Computed values

Y2O3(111) (bixbyite, hydroxylated, bridging OH: 3.1 nm⁻²), surface Y atom (bonded to 5 O, and to S of the adsorbate; 1.5 Å below the adsorbate-free surface's top heavy atom; one of 3 alike) beside the adsorbed product of the step OH* + EtSH → SEt* + H2O, adsorbate coverage of 0.52 per nm²; PBEsol ΔSCF on r2SCAN+rVV10 geometries (remark: its lab check passed, but had no case like this; the product may have lower forms; less sure for a transition metal in a compound); core-level Y 3d5/2 binding-energy shift (relative to the substrate's own line): 0.20 eV